DFT results

Compound; Symmetry; Functional; E_f [eV/atom]
InPd2Tm2; P4/mbm, tetragonal; r²SCAN; -0.97
V5CoRu6; Cmmm; r²SCAN; -0.26
FeRhTa4; P4/mcc, tetragonal; r²SCAN; -0.17
CoFe2P2Ru; Pmc21, orthorhombic; r²SCAN; -0.42
Li2O6PaTa; P21/c, monoclinic; r²SCAN; -3.12
CuFMnO3; C2/m, monoclinic; r2SCAN+U; -1.37
La4NSbSe2; Cmcm, orthorhombic; r2SCAN+rVV10; -1.86
half-Heusler InLiSn; -; r²SCAN; -0.27